Sn$_{2}$Ge$_{2}$H, two-dimensional crystal, with Br for the outermost H; rVV10; vacuum work function 5.73 eV